Relaxed structures from a DFT study of these cases:
- an O vacancy with added H and F near the interface of amorphous SiO2 on amorphous InGaZnO4
- an O vacancy near the interface of amorphous SiO2 on amorphous InGaZnO4

They can include metastable forms and reference structures, such as a clean host or a free molecule. Learned potentials proposed many of the starting structures, and made any amorphous part.

A periodic cell (FGa20HIn20O149Si35Zn20, charge +2), relaxed in r2SCAN:
246
Lattice="11 0 0 0 11 0 0 0 26.3236" pbc="T T T"
Si 9.309 10.07 0.136
O 4.746 10.268 0.09
O 7.62 9.962 0.232
O 9.781 0.54 0.442
O 6.731 1.88 0.379
O 1.562 7.469 0.508
Zn 8.853 2.137 0.558
O 4.659 3.731 0.55
Zn 0.463 5.787 0.579
Ga 6.27 0.156 0.735
O 2.169 2.495 0.737
O 2.086 10.406 0.811
In 5.417 5.777 0.902
O 9.556 6.017 0.995
O 6.64 7.455 1.161
O 10.006 9.038 1.205
In 8.626 7.562 1.89
Ga 0.926 8.733 1.874
Zn 3.018 3.877 1.96
O 9.084 3.224 2.143
In 1.885 0.996 2.19
O 1.082 4.734 2.189
O 6.035 10.813 2.507
O 4.316 5.406 2.665
Zn 4.602 9.396 2.678
Ga 10.712 3.615 2.846
O 2.723 8.464 2.822
O 10.985 7.481 3.075
O 0.729 10.257 3.142
O 6.023 2.857 3.179
O 3.491 10.946 3.341
O 0.49 2.041 3.373
Zn 7.872 2.469 3.385
O 3.165 2.561 3.448
Zn 3.681 6.997 3.72
O 8.159 8.557 3.665
Ga 5.566 4.528 3.779
Zn 7.401 10.299 3.845
O 7.028 5.649 3.888
Zn 0.826 5.915 3.869
In 5.02 1.228 3.999
Ga 2.239 9.831 4.14
O 8.55 0.847 4.209
O 5.14 8.244 4.257
O 10.378 4.527 4.494
In 10.629 0.624 4.657
Zn 6.839 7.424 4.844
In 9.966 8.183 4.755
O 2.43 6.148 4.924
Ga 2.526 2.223 5.146
In 8.427 4.949 5.319
O 6.18 10.929 5.292
O 1.721 0.586 5.43
O 4.788 4.622 5.453
O 7.285 3.202 5.623
O 2.643 9.023 5.704
O 10.536 9.851 5.747
O 8.595 6.962 5.847
O 4.228 1.904 5.914
Zn 5.03 9.332 5.947
O 0.186 7.003 6.077
In 7.867 1.239 6.315
O 10.048 1.875 6.322
O 1.856 3.566 6.305
Zn 10.841 3.658 6.315
Ga 3.165 5 6.267
Ga 1.888 7.527 6.481
Ga 5.658 3.551 6.729
O 6.223 7.984 6.95
O 9.414 4.787 7.294
In 1.993 10.497 7.251
O 3.017 6.405 7.434
Ga 9.976 6.65 7.465
O 4.238 10.181 7.541
O 8.164 10.569 7.527
Ga 4.511 1.004 7.615
O 6.135 1.889 7.622
Zn 10.026 9.842 7.603
O 6.541 4.914 7.775
O 3.986 3.913 7.878
Ga 7.52 8.876 7.887
O 1.541 8.623 8.147
O 2.746 1.28 8.267
Zn 10.314 1.661 8.319
Zn 5.672 6.648 8.335
O 9.207 8.145 8.283
Ga 2.344 3.077 8.368
O 0.295 0.008 8.465
O 8.467 2.26 8.566
Ga 7.99 4.068 8.592
O 0.346 6.183 8.747
O 0.516 3.245 8.756
Ga 6.809 1.534 9.433
In 2.27 6.982 9.369
O 4.352 7.668 9.459
O 5.05 0.733 9.642
Ga 10.79 4.71 9.641
O 6.844 9.148 9.606
Zn 4.8 4.15 9.744
In 4.757 9.65 9.677
Zn 0.847 9.622 9.909
O 8.957 4.873 9.966
O 6.541 3.308 10.081
O 3.051 3.096 10.217
O 6.337 6.215 10.434
O 3.515 5.598 10.548
O 2.749 10.105 10.573
In 3.069 1.124 10.679
In 8.328 9.74 10.887
O 10.3 10.369 10.91
O 7.605 0.788 10.966
O 1.36 8.026 11.072
Ga 7.971 5.897 11.189
Ga 4.792 6.825 11.228
O 0.573 5.022 11.296
Zn 2.429 4.315 11.561
O 9.791 2.535 11.676
O 9.043 7.289 11.711
Ga 10.591 0.9 11.887
In 7.713 2.713 11.885
O 4.776 8.584 11.995
O 1.308 1.579 12.13
In 0.154 6.924 12.36
O 3.864 0.624 12.55
Zn 10.778 3.855 12.634
O 7.622 4.708 12.575
In 2.721 9.022 12.584
O 7.604 9.488 12.826
O 5.729 2.596 12.921
O 4.506 5.883 13.041
O 2.153 7.052 13.424
O 9.974 0.11 13.517
O 2.366 4.349 13.468
Zn 8.535 7.917 13.534
Ga 5.763 9.197 13.516
Si 4.967 1.285 13.565
Zn 7.96 0.202 13.747
In 5.909 4.492 13.735
O 10.304 5.436 13.689
O 10.452 8.434 13.752
O 6.026 0.095 13.862
Si 3.049 5.771 13.88
O 1.41 10.24 13.863
In 2.197 1.279 13.993
O 8.207 2.108 14.108
Si 10.843 9.913 14.238
O 6.614 7.704 14.334
F 10.8 2.661 14.395
O 4.059 9.259 14.487
O 4.036 1.754 14.789
Si 9.32 2.561 15.156
Si 9.766 5.486 15.211
O 8.632 6.661 15.369
O 6.367 5.252 15.508
O 3.446 5.762 15.459
O 9.095 4.069 15.634
Si 6.972 6.722 15.588
O 10.412 10.075 15.803
O 1.715 1.838 16.121
Si 4.026 9.636 16.073
O 0.02 5.745 16.168
H 1.682 2.789 16.302
O 9.665 1.564 16.355
O 5.37 10.451 16.397
O 2.723 10.535 16.478
O 7.889 10.735 16.509
Si 9.477 10.993 16.753
O 4.382 3.713 16.865
Si 3.598 5.122 16.941
O 6.569 7.393 16.989
O 4.083 8.363 17.051
Si 6.496 0.154 17.275
Si 2.414 0.88 17.321
O 6.238 1.761 17.261
O 2.08 4.817 17.492
Si 0.604 5.504 17.645
Si 4.944 2.564 17.85
Si 5.19 7.487 17.855
O 3.722 1.497 18.005
O 4.435 6.057 17.968
O 0.691 6.976 18.295
O 9.881 10.725 18.277
O 1.288 0.73 18.436
O 10.624 4.525 18.486
O 6.487 10.623 18.798
Si 10.859 0.643 19.195
O 10.095 2.059 19.293
O 5.364 3.186 19.281
O 5.703 8.127 19.254
O 2.663 8.112 19.638
Si 10.362 3.572 19.778
Si 1.234 7.362 19.759
Si 5.879 9.62 19.915
O 3.143 3.927 20.405
O 4.36 9.998 20.351
O 0.222 8.36 20.527
Si 4.736 3.858 20.61
O 1.427 5.987 20.565
O 0.126 10.993 20.627
O 0.687 3.484 20.677
O 9.144 4.126 20.702
O 5.219 5.392 20.824
Si 3.364 8.854 20.907
Si 1.823 4.522 21.098
O 6.749 9.708 21.258
Si 0.611 9.671 21.418
O 2.201 9.62 21.721
O 4.085 7.691 21.79
O 5.068 2.985 21.923
Si 5.019 6.399 22.079
Si 8.863 3.948 22.294
O 6.499 6.914 22.413
O 7.608 2.978 22.529
O 1.962 4.658 22.688
O 6.114 0.799 22.839
O 10.891 9.678 22.837
Si 6.798 10.333 22.778
O 8.905 7.992 22.859
Si 6.158 2.399 22.961
O 10.217 3.421 22.995
O 8.548 5.372 23.059
O 8.387 10.568 23.067
Si 7.853 6.846 23.245
O 4.392 5.531 23.322
Si 9.443 9.413 23.451
Si 2.945 5.03 23.902
O 6.137 9.351 23.854
O 5.785 2.869 24.474
Si 10.6 3.419 24.576
O 2.375 6.325 24.707
O 0.758 2.324 24.827
O 2.991 3.673 24.799
O 7.566 6.896 24.849
O 9.641 9.366 25.04
O 3.01 0.901 25.145
O 2.843 9.066 25.07
O 10.929 4.906 25.183
O 9.15 3.148 25.295
Si 2.264 2.347 25.439
In 8.724 5.243 25.632
Si 2.762 7.553 25.697
In 6.193 8.441 25.655
Si 3.15 10.447 25.904
Si 5.955 3.194 26.054
O 4.316 7.258 26.175
O 6.891 4.526 26.291

A periodic cell (FGa20HIn20O149Si35Zn20, charge +2), relaxed in r2SCAN:
246
Lattice="11 0 0 0 11 0 0 0 26.3236" pbc="T T T"
Si 9.338 10.095 0.12
O 4.743 10.273 0.133
O 7.644 9.976 0.19
O 6.74 1.897 0.407
O 9.787 0.557 0.494
O 1.575 7.469 0.513
Zn 8.852 2.153 0.614
O 4.662 3.751 0.586
Zn 0.477 5.787 0.582
Ga 6.296 0.164 0.729
O 2.171 2.506 0.743
O 2.071 10.408 0.814
In 5.433 5.799 0.921
O 9.572 6.015 1.013
O 6.666 7.473 1.173
O 10.027 9.038 1.174
In 8.661 7.576 1.902
Ga 0.939 8.75 1.865
Zn 3.03 3.889 1.966
In 1.886 1.011 2.188
O 9.086 3.237 2.194
O 1.098 4.75 2.206
O 6.072 10.829 2.501
Zn 4.62 9.418 2.633
O 4.329 5.431 2.679
O 2.722 8.48 2.814
Ga 10.723 3.637 2.869
O 10.989 7.503 3.079
O 6.043 2.881 3.183
O 0.736 10.271 3.153
O 3.51 10.964 3.308
O 0.515 2.066 3.389
Zn 7.889 2.494 3.466
O 3.188 2.576 3.453
Zn 3.695 7.025 3.713
O 8.192 8.573 3.68
Ga 5.582 4.548 3.781
Zn 7.419 10.315 3.847
O 7.041 5.672 3.919
Zn 0.839 5.941 3.876
In 5.033 1.249 3.985
Ga 2.267 9.852 4.128
O 8.58 0.845 4.243
O 5.152 8.275 4.211
O 10.386 4.561 4.509
In 10.662 0.626 4.658
Zn 6.854 7.456 4.828
In 10.003 8.211 4.776
O 2.449 6.173 4.938
Ga 2.543 2.24 5.149
O 6.183 10.953 5.271
O 1.764 0.589 5.422
In 8.429 4.973 5.357
O 4.8 4.621 5.453
O 7.322 3.19 5.612
O 2.68 9.048 5.693
O 10.566 9.871 5.79
O 4.248 1.929 5.926
O 8.645 6.984 5.874
Zn 5.044 9.386 5.901
O 0.246 7.032 6.095
In 7.927 1.235 6.343
O 10.128 1.873 6.321
O 1.871 3.586 6.293
Zn 10.866 3.67 6.298
Ga 3.172 4.986 6.254
Ga 1.962 7.543 6.474
Ga 5.664 3.519 6.712
O 6.212 7.988 6.86
In 1.993 10.507 7.249
O 9.448 4.793 7.316
O 3.205 6.453 7.401
Ga 10.011 6.664 7.456
O 4.254 10.171 7.541
O 8.114 10.517 7.537
Ga 4.513 0.992 7.625
O 6.144 1.85 7.599
Zn 9.994 9.865 7.637
O 6.527 4.931 7.713
O 4.004 3.944 7.906
Ga 7.509 8.79 7.896
Zn 5.315 6.615 7.974
O 1.618 8.615 8.151
O 2.765 1.277 8.287
Zn 10.389 1.677 8.326
O 9.227 8.135 8.307
O 8.515 2.233 8.453
Ga 2.42 3.075 8.456
O 0.312 10.984 8.489
Ga 7.967 4.047 8.574
O 0.4 6.163 8.72
O 0.589 3.243 8.811
Ga 6.863 1.448 9.357
In 2.279 6.996 9.382
O 4.399 7.628 9.456
Ga 10.782 4.714 9.615
O 6.857 9.029 9.626
O 5.081 0.697 9.669
In 4.783 9.618 9.661
Zn 4.937 4.211 9.778
O 6.672 3.262 9.936
Zn 0.914 9.634 9.948
O 8.952 4.823 9.979
O 3.198 3.087 10.272
O 3.415 5.637 10.586
O 6.207 5.898 10.604
O 2.825 10.105 10.652
O 7.72 0.682 10.818
In 3.141 1.117 10.799
In 8.386 9.652 10.862
O 10.367 10.301 10.966
O 1.369 8.009 11.093
Ga 7.914 5.781 11.239
Ga 4.757 6.789 11.237
O 0.522 5.013 11.304
Zn 2.349 4.306 11.495
O 9.863 2.433 11.611
In 7.829 2.627 11.729
O 8.978 7.21 11.691
Ga 10.713 0.825 11.961
O 4.741 8.505 12.035
O 1.365 1.657 12.117
O 5.835 2.384 12.341
In 0.136 6.911 12.369
Zn 10.605 3.866 12.58
O 7.65 4.565 12.641
In 2.692 8.972 12.664
O 3.731 0.809 12.845
O 7.551 9.434 12.803
O 4.496 5.721 13.102
Si 5.133 1.392 13.434
O 2.141 6.903 13.432
O 9.956 0.043 13.525
O 2.361 4.211 13.463
Zn 8.485 7.862 13.501
Ga 5.748 9.159 13.515
In 5.807 4.165 13.58
Zn 7.97 0.146 13.715
O 10.28 5.404 13.703
O 6.012 0.096 13.813
O 10.355 8.342 13.761
O 1.357 10.08 13.78
Si 3.048 5.656 13.923
In 2.361 2.073 13.964
O 8.165 2.059 14.084
Si 10.84 9.823 14.224
F 10.748 2.631 14.306
O 6.609 7.607 14.344
O 4.677 2.53 14.518
O 4.104 9.209 14.508
Si 9.31 2.486 15.118
Si 9.77 5.398 15.235
O 6.37 5.124 15.427
O 8.605 6.54 15.438
O 3.392 5.647 15.514
O 9.08 3.987 15.635
Si 6.982 6.667 15.598
O 10.379 9.965 15.789
O 1.954 2.026 15.901
Si 4.039 9.69 16.071
H 5.891 4.675 16.166
O 0.029 5.657 16.18
O 9.688 1.486 16.297
O 5.379 10.543 16.347
O 2.75 10.575 16.445
O 7.894 10.697 16.551
Si 9.5 10.927 16.739
O 4.578 3.849 16.98
Si 3.527 5.106 17.041
O 6.505 7.208 17.012
Si 2.406 1.044 17.081
O 4.138 8.433 17.071
Si 6.506 0.171 17.286
O 6.293 1.789 17.32
O 2.061 4.779 17.624
Si 0.572 5.447 17.681
O 3.723 1.554 17.902
Si 4.975 2.557 17.909
Si 5.15 7.493 17.895
O 4.317 6.118 18.031
O 1.23 0.947 18.172
O 0.652 6.94 18.293
O 9.931 10.708 18.264
O 10.559 4.513 18.523
O 6.434 10.619 18.8
Si 10.935 0.694 19.086
O 10.067 2.037 19.328
O 5.734 8.119 19.265
O 5.352 3.11 19.377
O 2.637 8.071 19.644
Si 10.338 3.546 19.81
Si 1.185 7.357 19.753
Si 5.852 9.62 19.93
O 3.138 4.011 20.417
O 4.326 9.955 20.36
O 0.383 0.03 20.471
O 0.186 8.396 20.484
O 1.338 6.004 20.608
O 0.678 3.484 20.694
Si 4.717 3.846 20.667
O 9.118 4.099 20.735
O 5.293 5.351 20.864
Si 3.347 8.797 20.918
Si 1.793 4.547 21.114
Si 0.633 9.706 21.349
O 6.718 9.728 21.275
O 4.1 7.639 21.773
O 2.188 9.521 21.772
O 4.982 2.981 21.998
Si 5.055 6.376 22.099
Si 8.836 3.944 22.325
O 6.519 6.928 22.446
O 7.547 3.017 22.567
O 1.96 4.665 22.705
O 10.818 9.829 22.71
Si 6.745 10.341 22.8
O 6.065 0.809 22.863
O 8.926 8.027 22.874
Si 6.109 2.406 23.003
O 10.181 3.393 23.024
O 8.571 5.388 23.078
O 8.323 10.589 23.111
O 4.41 5.519 23.341
Si 7.886 6.867 23.261
Si 9.44 9.476 23.426
Si 2.955 5.029 23.911
O 6.072 9.355 23.865
O 5.755 2.86 24.521
Si 10.595 3.411 24.597
O 2.394 6.327 24.717
O 0.761 2.32 24.836
O 2.995 3.674 24.812
O 7.607 6.924 24.867
O 9.724 9.454 25.006
O 2.855 9.069 25.083
O 3.017 0.902 25.162
O 10.935 4.902 25.19
O 9.155 3.15 25.341
Si 2.267 2.349 25.447
In 8.734 5.249 25.649
Si 2.776 7.555 25.705
In 6.209 8.444 25.66
Si 3.153 10.449 25.919
Si 5.954 3.206 26.088
O 4.331 7.268 26.189
O 6.889 4.544 26.296

A periodic cell (FGa20HIn20O149Si35Zn20), relaxed in r2SCAN:
246
Lattice="11 0 0 0 11 0 0 0 26.3236" pbc="T T T"
Si 9.312 10.065 0.129
O 7.624 9.987 0.193
O 9.8 0.536 0.406
O 6.753 1.9 0.372
O 1.541 7.492 0.483
Zn 8.866 2.129 0.578
O 4.661 3.733 0.555
Zn 0.472 5.785 0.582
Ga 6.276 0.177 0.718
O 2.164 2.519 0.714
O 2.139 10.461 0.779
In 5.406 5.795 0.921
O 9.57 6.009 0.99
O 6.664 7.45 1.135
O 9.983 9.025 1.199
In 8.635 7.527 1.935
Ga 0.88 8.694 1.909
Zn 2.985 3.895 1.971
O 9.052 3.239 2.138
In 1.873 1.004 2.172
O 1.066 4.741 2.189
O 6.007 10.815 2.471
O 4.269 5.411 2.654
Zn 4.569 9.395 2.668
Ga 10.691 3.615 2.837
O 2.651 8.456 2.818
O 5.995 2.871 3.148
O 10.918 7.455 3.081
O 0.693 10.252 3.111
O 0.45 2.025 3.333
O 3.47 10.938 3.321
Zn 7.845 2.485 3.407
O 3.128 2.551 3.427
Zn 3.634 7.001 3.714
O 8.139 8.565 3.675
Ga 5.54 4.538 3.762
O 7 5.668 3.845
Zn 7.366 10.301 3.82
Zn 0.774 5.905 3.918
In 4.991 1.242 3.977
Ga 2.2 9.851 4.136
O 8.525 0.839 4.183
O 5.098 8.242 4.201
O 10.361 4.507 4.488
In 10.595 0.611 4.641
Zn 6.81 7.436 4.824
In 9.942 8.195 4.787
O 2.403 6.14 4.94
Ga 2.488 2.21 5.132
In 8.402 4.947 5.279
O 6.142 10.936 5.254
O 1.693 0.564 5.393
O 4.761 4.617 5.436
O 7.256 3.193 5.605
O 2.63 9.021 5.684
O 8.588 6.951 5.843
O 10.564 9.849 5.776
O 4.186 1.893 5.897
Zn 4.99 9.365 5.896
O 0.2 6.996 6.078
In 7.834 1.204 6.306
O 10.013 1.819 6.33
O 1.8 3.554 6.275
Zn 10.783 3.611 6.33
Ga 3.124 4.957 6.252
Ga 1.912 7.522 6.487
Ga 5.617 3.523 6.71
O 6.173 7.976 6.828
In 1.925 10.472 7.241
O 9.372 4.77 7.26
O 3.195 6.444 7.392
Ga 9.974 6.615 7.449
O 4.207 10.134 7.541
O 8.08 10.495 7.509
Ga 4.453 0.962 7.607
O 6.081 1.859 7.579
Zn 9.949 9.826 7.615
O 6.428 4.92 7.785
O 3.91 3.897 7.858
Zn 5.241 6.613 7.905
Ga 7.468 8.768 7.882
O 2.684 1.251 8.232
O 1.596 8.571 8.158
O 9.188 8.093 8.281
Zn 10.255 1.613 8.352
Ga 2.279 3.042 8.362
O 8.408 2.271 8.53
Ga 7.926 4.085 8.545
O 0.246 10.948 8.493
O 0.444 3.207 8.726
O 0.416 6.11 8.681
Ga 6.747 1.526 9.365
In 2.29 6.949 9.393
O 4.455 7.55 9.509
O 4.993 0.715 9.6
Ga 10.771 4.693 9.609
O 6.83 9.005 9.617
In 4.759 9.599 9.688
Zn 4.712 4.103 9.762
O 8.923 4.966 9.851
Zn 0.868 9.602 9.955
O 6.49 3.296 10.073
O 2.967 3.087 10.198
O 3.454 5.557 10.622
O 2.775 10.079 10.617
In 3.05 1.105 10.688
O 7.521 0.693 10.841
In 8.352 9.712 10.822
O 10.338 10.317 10.987
O 1.393 7.977 11.098
O 0.415 4.966 11.333
Ga 8.108 5.85 11.254
Ga 4.713 6.815 11.318
O 6.3 5.928 11.39
O 9.727 2.387 11.623
Zn 2.251 4.276 11.553
O 9.097 7.295 11.738
In 7.652 2.53 11.845
Ga 10.661 0.852 11.962
O 4.746 8.609 12.011
O 1.337 1.605 12.118
In 0.169 6.923 12.416
Zn 10.185 3.984 12.547
O 3.883 0.943 12.577
O 8.116 4.486 12.567
In 2.692 9.003 12.655
O 7.601 9.532 12.782
O 5.835 2.716 12.985
O 4.387 5.937 13.154
In 6.111 4.775 13.343
O 2.415 4.197 13.513
O 2.057 6.936 13.509
Zn 8.557 8 13.53
Ga 5.785 9.241 13.486
O 10.012 0.093 13.594
Si 5.03 1.421 13.625
O 6.037 0.16 13.827
Zn 8.001 0.163 13.814
O 10.363 5.469 13.784
O 10.438 8.422 13.821
In 2.311 1.967 13.916
O 1.448 10.186 13.854
Si 2.991 5.689 13.976
O 8.232 2.042 14.222
F 10.794 2.709 14.335
Si 10.921 9.894 14.27
O 6.72 7.803 14.391
O 4.124 9.25 14.497
O 4.136 1.846 14.897
Si 9.372 2.56 15.181
O 6.41 5.275 15.274
Si 9.813 5.49 15.29
O 8.683 6.647 15.486
O 3.311 5.711 15.566
Si 7.024 6.705 15.569
O 9.159 4.054 15.707
O 10.502 10.053 15.86
O 1.713 1.854 16.067
Si 4.101 9.644 16.069
O 0.09 5.729 16.225
H 0.761 1.937 16.259
O 9.878 1.572 16.369
O 5.456 10.458 16.381
O 2.801 10.503 16.526
O 7.974 10.825 16.509
Si 9.573 10.998 16.767
O 4.415 3.761 16.948
Si 3.567 5.122 17.044
O 6.602 7.274 17.014
O 4.172 8.37 17.049
Si 2.452 0.894 17.245
Si 6.556 0.184 17.267
O 6.278 1.784 17.29
O 2.097 4.867 17.71
Si 0.612 5.52 17.719
Si 4.965 2.568 17.863
Si 5.236 7.466 17.862
O 3.741 1.504 17.97
O 4.43 6.078 18.034
O 1.288 0.791 18.345
O 0.632 7.011 18.348
O 9.912 10.737 18.314
O 10.589 4.557 18.53
O 6.545 10.625 18.784
Si 10.916 0.668 19.189
O 10.126 2.068 19.323
O 5.375 3.131 19.327
O 5.764 8.129 19.252
O 2.662 8.155 19.629
Si 10.362 3.587 19.804
Si 1.237 7.4 19.779
Si 5.926 9.625 19.897
O 4.404 9.999 20.335
O 3.156 3.948 20.422
O 0.256 0.034 20.614
Si 4.745 3.839 20.631
O 1.459 6.032 20.591
O 0.245 8.399 20.573
O 0.69 3.531 20.699
O 9.123 4.109 20.714
O 5.269 5.36 20.84
Si 3.403 8.862 20.894
Si 1.84 4.558 21.105
O 6.793 9.726 21.241
Si 0.672 9.71 21.44
O 4.123 7.68 21.748
O 2.26 9.622 21.748
O 5.041 2.966 21.952
Si 5.06 6.396 22.069
Si 8.853 3.952 22.308
O 6.537 6.924 22.389
O 7.584 3 22.55
O 1.979 4.686 22.693
O 6.131 0.793 22.838
O 8.947 8.01 22.836
O 10.92 9.744 22.84
Si 6.826 10.332 22.769
Si 6.146 2.392 22.981
O 10.204 3.411 22.996
O 8.571 5.39 23.043
O 8.413 10.582 23.061
Si 7.888 6.869 23.235
O 4.417 5.553 23.319
Si 9.473 9.43 23.447
O 6.173 9.326 23.82
Si 2.962 5.067 23.904
O 5.765 2.849 24.486
Si 10.608 3.434 24.575
O 2.39 6.373 24.68
O 0.78 2.347 24.793
O 3.005 3.715 24.8
O 7.6 6.921 24.831
O 2.844 9.098 25.046
O 9.662 9.361 25.032
O 3.031 0.942 25.095
O 10.942 4.924 25.159
O 9.17 3.156 25.311
Si 2.28 2.377 25.425
In 8.724 5.252 25.642
Si 2.758 7.592 25.694
In 6.204 8.456 25.655
Si 3.176 10.49 25.865
Si 5.955 3.206 26.061
O 6.873 4.553 26.246
O 4.307 7.29 26.182
O 4.782 10.304 26.318

A periodic cell (FGa20HIn20O149Si35Zn20), relaxed in r2SCAN:
246
Lattice="11 0 0 0 11 0 0 0 26.3236" pbc="T T T"
Si 9.316 10.078 0.114
O 4.754 10.301 0.055
O 7.625 9.988 0.171
O 9.782 0.551 0.414
O 6.737 1.903 0.386
O 1.552 7.485 0.495
Zn 8.85 2.141 0.621
O 4.643 3.748 0.561
Zn 0.476 5.787 0.584
Ga 6.28 0.174 0.722
O 2.154 2.521 0.719
O 2.092 10.448 0.79
In 5.415 5.802 0.935
O 9.578 6.016 1.012
O 6.685 7.451 1.151
O 9.996 9.038 1.181
Ga 0.901 8.731 1.898
Zn 2.994 3.905 1.973
In 8.663 7.549 1.957
In 1.874 1.021 2.183
O 9.046 3.252 2.173
O 1.072 4.756 2.199
O 6.045 10.826 2.481
O 4.286 5.429 2.665
Zn 4.597 9.417 2.658
O 2.665 8.479 2.816
Ga 10.686 3.645 2.861
O 6.007 2.897 3.147
O 10.928 7.493 3.087
O 0.709 10.277 3.129
O 0.459 2.057 3.341
O 3.49 10.959 3.298
O 3.142 2.567 3.429
Zn 7.857 2.52 3.479
Zn 3.651 7.025 3.712
O 8.163 8.582 3.699
Ga 5.562 4.562 3.772
O 7.023 5.69 3.892
Zn 0.791 5.938 3.908
Zn 7.387 10.323 3.851
In 5.009 1.262 3.973
Ga 2.231 9.872 4.134
O 8.554 0.852 4.222
O 5.115 8.264 4.191
O 10.356 4.561 4.501
In 10.631 0.633 4.651
Zn 6.819 7.461 4.839
In 9.969 8.222 4.811
O 2.416 6.176 4.936
Ga 2.517 2.254 5.144
O 6.14 10.955 5.254
O 1.742 0.595 5.39
O 4.773 4.636 5.438
In 8.398 4.987 5.364
O 7.292 3.192 5.575
O 2.667 9.051 5.688
O 10.617 9.872 5.796
O 4.223 1.948 5.902
O 8.613 6.996 5.897
Zn 4.997 9.391 5.89
O 0.221 7.022 6.109
In 7.9 1.244 6.336
O 10.098 1.875 6.317
O 1.837 3.597 6.278
Zn 10.834 3.675 6.311
Ga 3.145 4.993 6.254
Ga 1.936 7.556 6.486
Ga 5.641 3.533 6.699
O 6.173 7.993 6.827
In 1.948 10.519 7.24
O 9.422 4.799 7.325
O 3.18 6.458 7.402
Ga 9.992 6.665 7.485
O 4.221 10.193 7.531
O 8.113 10.497 7.467
Ga 4.473 1.015 7.607
O 6.114 1.86 7.583
Zn 9.981 9.857 7.633
O 6.521 4.945 7.68
O 3.978 3.948 7.891
Ga 7.481 8.788 7.862
Zn 5.298 6.623 7.961
O 1.601 8.619 8.158
O 2.727 1.293 8.257
Zn 10.35 1.677 8.333
O 9.197 8.139 8.326
O 8.473 2.244 8.452
Ga 2.383 3.085 8.455
O 0.279 10.989 8.499
Ga 7.951 4.07 8.568
O 0.55 3.242 8.809
O 0.373 6.17 8.755
Ga 6.807 1.489 9.358
In 2.271 6.989 9.393
O 4.38 7.645 9.446
Ga 10.776 4.707 9.646
O 6.82 9.085 9.58
In 4.751 9.65 9.632
O 5.04 0.741 9.667
Zn 4.889 4.239 9.764
O 6.625 3.305 9.928
O 8.943 4.776 10.018
Zn 0.911 9.642 9.954
O 3.159 3.099 10.268
O 3.464 5.639 10.614
O 6.256 5.975 10.593
O 2.807 10.125 10.662
O 7.704 0.74 10.812
In 3.127 1.137 10.823
In 8.392 9.722 10.761
O 10.391 10.318 11.008
O 1.382 8.006 11.113
Ga 4.792 6.84 11.204
O 0.547 5.011 11.326
Ga 7.936 5.799 11.26
Zn 2.379 4.324 11.527
O 9.866 2.43 11.681
In 7.838 2.7 11.683
O 9.045 7.189 11.696
Ga 10.747 0.835 11.996
O 4.748 8.532 12.04
O 1.373 1.724 12.202
O 5.861 2.386 12.367
In 0.147 6.907 12.386
Zn 10.71 3.827 12.615
O 7.629 4.584 12.658
In 2.692 8.98 12.657
O 7.545 9.486 12.722
O 3.752 0.788 12.858
O 4.511 5.763 13.167
Si 5.15 1.386 13.44
Zn 8.513 7.955 13.414
O 2.376 4.233 13.507
O 2.133 6.917 13.487
Ga 5.769 9.186 13.496
O 9.979 0.07 13.574
Zn 7.987 0.195 13.615
In 5.783 4.183 13.592
O 10.281 5.378 13.723
O 10.366 8.36 13.799
O 1.379 10.087 13.818
O 6.034 0.104 13.862
In 2.418 2.093 14.021
Si 3.059 5.682 13.967
O 8.155 2.073 14.146
O 6.707 7.645 14.328
Si 10.86 9.84 14.255
F 10.751 2.67 14.417
O 4.669 2.52 14.525
O 4.137 9.171 14.526
Si 9.298 2.492 15.17
Si 9.805 5.399 15.255
O 6.528 5.144 15.428
O 3.41 5.654 15.559
O 8.708 6.576 15.553
Si 7.086 6.723 15.587
O 9.026 4.011 15.683
H 7.181 4.524 15.812
O 10.413 9.991 15.829
O 1.984 1.97 15.961
Si 4.051 9.63 16.086
O 0.1 5.565 16.173
O 9.663 1.504 16.37
O 5.383 10.486 16.386
O 2.752 10.498 16.476
O 7.903 10.671 16.583
Si 9.501 10.928 16.766
O 4.453 3.725 17.008
O 6.558 7.279 16.98
Si 2.428 0.965 17.12
Si 3.582 5.074 17.063
O 4.139 8.37 17.09
Si 6.512 0.144 17.296
O 6.287 1.76 17.32
O 2.109 4.846 17.703
Si 0.601 5.436 17.693
Si 4.949 2.495 17.921
Si 5.206 7.461 17.879
O 3.75 1.42 17.967
O 4.448 6.05 18.034
O 1.248 0.873 18.214
O 0.58 6.943 18.287
O 9.922 10.687 18.297
O 10.588 4.485 18.522
O 6.449 10.611 18.82
Si 10.939 0.659 19.111
O 10.089 2.016 19.339
O 5.768 8.094 19.261
O 5.348 3.057 19.387
O 2.605 8.059 19.612
Si 1.151 7.351 19.733
Si 10.357 3.527 19.811
Si 5.864 9.594 19.926
O 4.328 9.914 20.341
O 3.147 4.018 20.424
O 0.361 0.015 20.516
O 0.169 8.385 20.493
O 1.318 5.992 20.576
O 0.691 3.471 20.705
Si 4.723 3.812 20.665
O 9.122 4.077 20.715
O 5.33 5.303 20.87
Si 3.34 8.761 20.885
Si 1.796 4.551 21.108
O 6.721 9.712 21.273
Si 0.633 9.68 21.371
O 4.084 7.586 21.721
O 2.196 9.489 21.758
O 4.963 2.941 21.997
Si 5.061 6.348 22.081
Si 8.823 3.934 22.305
O 6.511 6.933 22.423
O 7.533 3.004 22.535
O 1.952 4.703 22.693
O 10.843 9.782 22.746
O 8.922 8.01 22.843
Si 6.762 10.323 22.797
O 6.081 0.79 22.867
Si 6.105 2.388 23
O 10.163 3.386 23.013
O 8.552 5.382 23.023
O 8.346 10.574 23.086
Si 7.878 6.856 23.242
O 4.412 5.51 23.329
Si 9.441 9.443 23.429
Si 2.948 5.048 23.906
O 6.103 9.325 23.852
O 5.753 2.857 24.508
Si 10.581 3.422 24.589
O 2.398 6.355 24.698
O 0.754 2.334 24.807
O 2.982 3.688 24.789
O 7.607 6.909 24.843
O 9.689 9.396 25.009
O 3.009 0.925 25.115
O 2.844 9.087 25.064
O 10.925 4.915 25.166
O 9.148 3.156 25.339
Si 2.256 2.363 25.431
In 8.721 5.251 25.674
Si 2.765 7.579 25.704
In 6.209 8.445 25.672
Si 3.155 10.476 25.891
Si 5.942 3.209 26.081
O 4.317 7.285 26.191
O 6.867 4.552 26.273
